With PET-OMat-S (machine-learned potential), we obtain for In3GaAl2N6 in P3m1, #156 an elastic constant C44 of 63.46 GPa. Calculations on CsLaSb2O7 in P4/mmm, #123 with SevenNet-l3i5 (machine-learned potential) yield an elastic constant C44 of 21.11 GPa, a Poisson's ratio (Hill average) of 0.275, a longitudinal speed of sound in a polycrystal of 4.615 km/s, a transverse speed of sound in a polycrystal of 2.572 km/s and an elastic Debye temperature of 335.7 K. With EAM (force field), we obtain for Fe2PdPt in P3m1, #156 an elastic constant C44 of 44.61 GPa, a Poisson's ratio (Hill average) of 0.363, a longitudinal speed of sound in a polycrystal of 4.238 km/s, a transverse speed of sound in a polycrystal of 1.962 km/s and an elastic Debye temperature of 279.0 K. When TiN (Fm-3m) is measured, the Poisson's ratio is 0.25, the longitudinal speed of sound is 9.4 km/s (Brillouin scattering), the transverse speed of sound is 5.72 km/s (Brillouin scattering) and the Debye temperature is 650 K. With MACE-MPA-0 (machine-learned potential), we obtain for TiN (titanium nitride) in P6_3/mmc, #194 an elastic constant C44 of 135.6 GPa, a Poisson's ratio (Hill average) of 0.221, a longitudinal speed of sound in a polycrystal of 9.637 km/s, a transverse speed of sound in a polycrystal of 5.769 km/s and an elastic Debye temperature of 899.5 K.